MnScInTe3 [P21/m] / DFT-r2SCAN / ⟨μ_spin(Mn)⟩ including induced moments: 4.8 Bohr magnetons
monoclinic TaFeO4 [P2/c] / r²SCAN+U / ⟨μ_spin(Fe)⟩ including induced moments: 5 Bohr magnetons
orthorhombic RuBrCl2 [Ama2] / DFT-r2SCAN / ⟨μ_spin(Ru)⟩ including induced moments: 0.31 Bohr magnetons
TlBa2LaCu2O7 [Pmm2] / DFT-r2SCAN / ⟨μ_spin(Cu)⟩ including induced moments: 0.61 Bohr magnetons
monoclinic MnGeS3 [P2_1/c] / DFT-r2SCAN / ⟨μ_spin(Mn)⟩ including induced moments: 4.89 Bohr magnetons
monoclinic IrRh2Ni [C2/m] / DFT-r2SCAN / ⟨μ_spin(Ni)⟩ including induced moments: 0.85 Bohr magnetons
InGa2CrS6 [C2/c] / DFT-r2SCAN / ⟨μ_spin(Cr)⟩ including induced moments: 3 Bohr magnetons
monoclinic GdOHS [P2_1/m] / DFT-r2SCAN / ⟨μ_spin(Gd)⟩ including induced moments: 7 Bohr magnetons
CuTcBr6 [C2/m] / r²SCAN+U+rVV10 / ⟨μ_spin(Cu)⟩ including induced moments: 0.90 Bohr magnetons / ⟨μ_spin(Tc)⟩ including induced moments: 2.9 Bohr magnetons
2H-GdI2 / r²SCAN+rVV10 / ⟨μ_spin(Gd)⟩ including induced moments: 8 Bohr magnetons
orthorhombic HfMnSb2O8 [Cmmm] / r²SCAN+U / ⟨μ_spin(Mn)⟩ including induced moments: 5 Bohr magnetons
Ba3Co2RuO9 [Cm] / DFT-r2SCAN / ⟨μ_spin(Ru)⟩ including induced moments: 2.8 Bohr magnetons